crystal  symmetry  case  functional  remark  result
substitutional N at the O site in amorphous InGaZnO<sub>4</sub> quenched at 3 K/ps  -  charge 0, with N bonded to Ga at 1.86 Å, Zn at 1.92 Å, Zn at 1.97 Å  r²SCAN  a learned potential made the glass  Bader charge of that N -1.15 e
gas-phase reaction AsH2(tBu) + NH3 → AsH(tBu)(NH2) + H2  -  -  transition-state theory on CCSD(T)//PBE0-D3(BJ)  not checked against measurements; the barrier from the reactants' complex may be much higher  log10 of the rate per molecule in s⁻¹ under 100 Pa of the co-reactant (200 °C) -24.4; log10 of the rate per molecule in s⁻¹ under 100 Pa of the co-reactant (300 °C) -19.8; log10 of the rate per molecule in s⁻¹ under 100 Pa of the co-reactant (400 °C) -16.5
ruthenium monosilicide  Pm-3m  unsupported 0.41-nm-thick nanosheet with (110) faces, made, 2 atomic layers, 300 K, current along [001]  PBEsol + non-self-consistent spin-orbit coupling on rescaled r2SCAN geometries  not checked against measurements  ballistic conductance per width 5.16 G₀/nm; ballistic conductance per cross-sectional area 0.972 ×10¹⁵ S/m²; ratio to the bulk's ballistic conductance per area 2.21; ratio to the bulk's conductivity (at the same constant relaxation time) 0.956
Co(CO)<sub>3</sub>(NO) adsorbed on the clean Ir(111) surface  -  coverage 0.98 per nm², intact  r2SCAN+rVV10  at best metastable, as a reacted form is lower in r2SCAN+rVV10  net Bader charge on the adsorbate -0.26 e; work function change on adsorption -0.05 eV
gaseous Ir(iPr-amd)  -  name: (N,N'-diisopropylacetamidinato)iridium  ωB97M-V without VV10//ωB97X-D3(BJ)  not checked against measurements  mean static electronic polarizability 24.4 Å³
Si(111), with one H on each top Si atom, then modified (H replaced by F: 2.6 per nm²)  -  recoil ejection of F from the surface, kick along the outward normal to the F atom, which has 1 F-Si bond to the surface and is outermost, 1.15 nm² cell at 0 K  r²SCAN  Bader's method divides the host's own bonds unreliably  mean Bader charge of the Si bonded to it (before the kick) 0.68 e
Cu(111) with an adatom  -  added Cu atom (originally bonded to 3 Cu) carrying 1 I, 1.37 nm² cell  r2SCAN+rVV10  -  Bader charge of the Cu atom 0.16 e; outward displacement of the Cu atom -0.01 Å; length of the Cu atom's shortest bond to the surface 2.34 Å; number of the Cu atom's remaining bonds to the surface 3
scission of a ring bond in cyclo[CH(O)CHCHCHCH]*, yielding CHCHCHCHCHO*, on Rh(111)  -  -  r2SCAN+rVV10//rev-vdW-DF2  not checked against measurements; the slab's lower magnetic state isn't used  reaction energy (each species adsorbed separately) -0.53 eV
aqueous cleavage of the Si-O bond of SiF3-OSi(CH3)3 (a cluster model of a silylated oxide or low-k film) by HF  -  3 further explicit waters, etchant at 1 mol/L, associative path  ωB97M-V/SMD//B3LYP-D4  this method missed its lab check  electronic energy of the reactant complex relative to the separated reactants -26.2 kJ/mol; electronic energy of the first transition state relative to the separated reactants (Si-F forms and 2 H transfers) -15.2 kJ/mol; electronic energy of the first intermediate relative to the separated reactants (adduct) -50.9 kJ/mol; electronic energy of the second transition state relative to the separated reactants (Si-O forms and 2 H transfers) -31.4 kJ/mol; electronic energy of the second intermediate relative to the separated reactants (adduct) -75.3 kJ/mol; electronic energy of the third transition state relative to the separated reactants (Si-O breaks and H transfer) -21.7 kJ/mol
baddeleyite-type hafnium oxide  -  Nb<sub>Hf</sub>  DD-RSH-CAM  this method missed its lab check on levels  zero phonon line (hole capture at charge 0) 4.33 eV; relaxation energy (hole capture at charge 0) 1.00 eV; mean phonon energy (hole capture at charge 0) 81 meV; lower bound on the Huang Rhys factor (hole capture at charge 0) 12.4; classical barrier to nonradiative capture (hole capture at charge 0) 2.75 eV; emission peak if radiative (hole capture at charge 0) 3.33 eV
H⁻ + Se(NCO) dissociation channel of isolated SeH(NCO)⁻  -  -  ωB97M-V//ωB97X-D3(BJ)  not checked against measurements  dissociation energy at 0 K 3.73 eV
amorphous Si<sub>2</sub>N<sub>2</sub>O with NH<sub>2</sub>, OH and NH surface densities of 1.7, 3.4 and 3.4 nm⁻², respectively  -  etch step (*NH)2(*O)Si(OH) + H2O(g) → (*NH)(*O)Si(OH)2 + *NH2 (H2O breaking the Si-N back bond), at the Si that starts bonded to O at 1.62, O at 1.66, N at 1.70 and N at 1.73 Å, whose 1.73 Å bond breaks, 1.18 nm² cell  transition-state theory on rev-vdW-DF2//r2SCAN+rVV10  r2SCAN+rVV10 missed its lab check on barriers; its edge-sharing tetrahedra may be unusually reactive; one patch of a glass that a learned potential made; one site of one small amorphous model; the surface is metastable, as it has a lower form  log10 of the rate of crossing the barrier in s⁻¹ (from the gas at 1 Torr, per free site, 25 °C) -10.7; log10 of the rate of crossing the barrier in s⁻¹ (from the gas at 1 Torr, per free site, 250 °C) -5.6; log10 of the rate of crossing the barrier in s⁻¹ (from the gas at 1 Torr, per free site, 600 °C) -2.7; log10 of the rate constant of crossing the barrier in s⁻¹ (from the adsorbed state, 25 °C) -10.6; log10 of the rate constant of crossing the barrier in s⁻¹ (from the adsorbed state, 250 °C) -1.0; log10 of the rate constant of crossing the barrier in s⁻¹ (from the adsorbed state, 600 °C) 4.1
isolated neutral C–Ne diatomic system  -  lowest electronic state found, positive if the Ne end is positive  scalar-relativistic r2SCAN  -  dipole moment (1.3 Å apart) 3.31 D; dipole moment (1.4 Å apart) 2.83 D; dipole moment (1.5 Å apart) 2.37 D; dipole moment (1.6 Å apart) 1.94 D; dipole moment (1.8 Å apart) 1.26 D; dipole moment (2 Å apart) 0.78 D
oxygen vacancy near the a-SiO<sub>2</sub>/a-InGaZnO<sub>4</sub> interface (model 2)  -  0.5 Å into the amorphous InGaZnO4 from interface 1, at a site bonded to 1 In + 1 Si + 1 Zn  HISS  one site in one model; the glass itself may hold the carrier; includes a wider rearrangement of the stack; not converged with the cell's size; a lower structure may be missing; the same calculation in HSE06 missed its lab check  transition level above valence band of amorphous InGaZnO4 (+2/0) 3.41 eV
clean Mo(110) surface  -  reaction SiH2(NEt2)2 → C8H21N2Si* + H* (by C-H scission; SiH2(NEt2)2 = bis(diethylamino)silane), 1.12 nm² cell  r2SCAN+rVV10  this method missed its lab check on barriers; crowded by its periodic images  activation barrier (from the adsorbed state) 0.70 eV
isolated neutral Rb–Au diatomic system  -  lowest electronic state found, spin-unrestricted  scalar-relativistic PBE0  unlike r2SCAN's  net number of unpaired spins (0.45 Å apart) 2
isolated neutral Cl–Ru diatomic system  -  lowest electronic state found, spin-unrestricted  scalar-relativistic r2SCAN  -  net number of unpaired spins (0.25 Å apart) 3; net number of unpaired spins (0.4 Å apart) 1; net number of unpaired spins (0.45 Å apart) 1; net number of unpaired spins (0.5 Å apart) 1; net number of unpaired spins (0.6 Å apart) 1; net number of unpaired spins (0.7 Å apart) 1
aqueous Si(OSiH<sub>3</sub>)<sub>2</sub>(NH<sub>2</sub>)-NHSiH<sub>3</sub> + HF + H<sub>3</sub>O⁺ reaction (Si–N cleavage, silicon oxynitride cluster model)  -  3 further explicit waters, etchant at 1 mol/L, its parts already together, associative path  r2SCAN-D4/SMD//B3LYP-D4  this method missed its lab check; probably overstates the barrier, as another protonated group would leave first; another path, with a much lower barrier, may be taken instead; ωB97M-V's Si-N barriers are far below those from measured etch rates  Gibbs energy barrier at 25 °C (largest rise from the reactants or any minimum reached first) 28.9 kJ/mol; log10 of the Eyring rate per bond in s⁻¹ (25 °C, 1 mol/L of preassociated etchant) 7.7
oxygen-deficient antipolar Pbca ZrO<sub>2</sub> with cation fractions of 3.12% Gd and 3.12% Sc compensated by vacancies at 1.56% of the oxygen positions  -  stress-free, one quasi-random Zr30GdScO63 cell  HSE06 on r2SCAN+rVV10 geometries  not checked against measurements  energy relative to the polar Pca21 phase -3.4 meV per formula unit
La10 O3 Si8  P6/mmm  r2SCAN structure  GGA-PBEsol  -  product ρλ of resistivity and mean free path (constant mean free path, along a) 35.6 ×10⁻¹⁶ Ω m²; product ρλ of resistivity and mean free path (constant mean free path, along c) 28.3 ×10⁻¹⁶ Ω m²; product ρλ of resistivity and mean free path (constant mean free path, from the conductivity's mean over directions) 32.8 ×10⁻¹⁶ Ω m²
gas-phase dissociative ionization e⁻ + Rh(MeCp)(C4H6) → Rh(C4H6) + MeCp⁺ + 2 e⁻  -  ligand: butadiene  r2SCAN-D4//ωB97X-D3(BJ)  not checked against measurements; a ground state's spin is unsure  thermochemical threshold energy at 0 K 12.20 eV
methylated amorphous SiO2 (a model of SiOCH), with 2.8 Si-CH3 and 1.4 OH per nm²  -  reaction MoF6 → MoF5* + F* (opening one of the surface's Si-O bonds), 1.45 nm² cell, gas at 10 Pa  transition-state theory on ωB97M-V//r2SCAN+rVV10  r2SCAN+rVV10 missed its lab check on sticking probabilities; one patch of a glass that a learned potential made; the slab may have a lower form; with estimated vibrations  log10 of the rate constant of the reaction from the adsorbed state in s⁻¹ (250 °C) 2.2
Al2 Ba1  Fd-3m  r2SCAN structure  PBEsol + Boltzmann transport with a constant relaxation time  the same calculation in r2SCAN missed its lab check on Hall coefficients for a constant mean free path; the mean Hall coefficient's sign depends on the scattering that is assumed  ordinary weak-field Hall coefficient at 295 K (negative if electron-like) -0.456 ×10⁻¹⁰ m³/C
InF<sub>3</sub>(01-12) surface  -  reaction In(HCOO)* + 2 F* → In vacancy + InF2(HCOO)(g) at a top In atom (originally bonded to 6 F), 1.17 nm² cell  rev-vdW-DF2//r2SCAN+rVV10  not checked against measurements  desorption energy of the etch product 4.33 eV
IrCl⁻ formation through loss of neutral CO in DEA to gaseous IrCl(CO)  -  -  r2SCAN-D4//ωB97X-D3(BJ)  not checked against measurements; a ground state's spin is unsure  thermochemical threshold energy at 0 K 1.00 eV
zirconia  P4<sub>2</sub>/nmc  Mn<sub>Zr</sub>  HSE  a charge may not be stable; a further charge may be stable; this method missed its lab check  highest stable charge 3 e; lowest stable charge -2 e
nickel monosilicide  Pnma  unsupported 1.17-nm-thick nanosheet with (010) faces, made, 7 atomic layers, with 3.5 H atoms/nm² adsorbed in an ordered layer on the top face, 300 K, current along [100], by projection on atomic spheres  r²SCAN  -  share of the ballistic conductance (layer 6 from the top, Ni/Si) 14.3 %; share of the ballistic conductance (layer 7 from the top, Ni/Si) 19.2 %
adsorbate-free Ge(100) reconstructed p(2×2) with buckled dimers  -  reaction MoO2Cl* → MoO2* + Cl* (further dissociation; following MoO2Cl2 → MoO2Cl* + Cl*; the grafted Mo is bonded to three Ge of the surface), 1.28 nm² cell  r2SCAN+rVV10  -  length of the new Cl-Ge bond in the product 2.17 Å
H<sub>3</sub>PO<sub>4</sub>-assisted hydrolysis of the Si–N bond of Si(OH)<sub>2</sub>-NH in the Si(OH)<sub>2</sub>NH(SiH<sub>2</sub>NH) ring (a silicon nitride cluster model) in aqueous solution  -  3 further explicit waters, etchant at 1 mol/L, associative path  r2SCAN-D4/SMD//B3LYP-D4  this method missed its lab check  Gibbs energy of the reactant complex relative to the separated reactants (25 °C) -4.9 kJ/mol; Gibbs energy of the first transition state relative to the separated reactants (Si-O forms, 25 °C) 10.1 kJ/mol; Gibbs energy of the first intermediate relative to the separated reactants (adduct, 25 °C) -35.7 kJ/mol; Gibbs energy of the second intermediate relative to the separated reactants (adduct, 25 °C) -28.9 kJ/mol; Gibbs energy of the second transition state relative to the separated reactants (Si-N breaks and 2 H transfers, 25 °C) -32.8 kJ/mol; Gibbs energy of the product complex relative to the separated reactants (25 °C) -113.1 kJ/mol
gaseous AlH(NEtMe)  -  name: (ethylmethylamido)hydridoaluminium  binary-encounter-Bethe (BEB) theory on Hartree-Fock orbitals with an ωB97M-V threshold  not checked against measurements  electron-impact ionization rate coefficient (Maxwellian electrons, kT = 2 eV) 8.8e-16 m³/s; electron-impact ionization rate coefficient (Maxwellian electrons, kT = 3 eV) 4.8e-15 m³/s; electron-impact ionization rate coefficient (Maxwellian electrons, kT = 5 eV) 2.4e-14 m³/s; electron-impact ionization rate coefficient (Maxwellian electrons, kT = 10 eV) 1.1e-13 m³/s
the aqueous cleavage of the Si-Si bond of Si(SiH3)(OH)F-SiH3 (a cluster model of silicon) by OH⁻  -  3 further explicit waters, etchant at 1 mol/L, associative path  PBE0-D3(BJ)/SMD//B3LYP-D4  this method missed its lab check; the change with temperature is unreliable  log10 of the Eyring rate per bond in s⁻¹ (80 °C, 1 mol/L of etchant) 6.2
aluminum nitride  -  Si<sub>N</sub>, in its lowest form at each charge  DD-r2SCAN  not checked against measurements  relaxation volume (charge -1, Fermi level at the valence band top) 19.6 Å³; relaxation volume (charge -1, Fermi level at the conduction band bottom) 12.6 Å³; slope of the formation energy with tensile biaxial strain in the (001) plane (charge -1, Fermi level at the valence band top) -524 meV/%; slope of the formation energy with tensile strain under uniaxial stress along [100] (charge -1, Fermi level at the valence band top) -187 meV/%